Computed values

r2SCAN predicts that Pt6GeSi2 (P-62m, hexagonal) has a density of states within about 0.2 eV of the Fermi level of 0.193 states/eV per atom. WC gives ScIn2AlO6 (R3) a theoretical smallest direct gap of 2.631 eV. PBE predicts that TaP (tantalum phosphide) (P-6m2, hexagonal) (-1.2% equibiaxial strain in (0001)) has a lowest optical phonon at the zone centre (negative if imaginary) of 333.9 cm⁻¹. rev-vdW-DF2 predicts that HfTa5C6 (C2/m) (+1.5% shear strain between [010] and [001]) has a density of states within about 0.4 eV of the Fermi level of 0.298 states/eV per atom. PBEsol gives AuInO2 (P63/mmc) (+2.4% uniaxial strain along [11-20]) (remark: doubtful) a density of states within about 0.2 eV of the Fermi level of 0.062 states/eV per atom. PET-OMat-S+D3(BJ) (machine-learned potential) gives YScAlN3 (yttrium scandium aluminum nitride) (P3m1, trigonal) (+1.6% axial strain in the [1-100] direction) a volume of 11.3 Å³ per atom. PBEsol gives Hf3Ge3N8 (R3, rhombohedral) a mean electron mass of 0.31 electron masses. PET-OMat-S (machine-learned potential) predicts that the Ti-Ta-Ru compound TiTaRu2 (P4/mmm, tetragonal) has a volume of 15.3 Å³ per atom.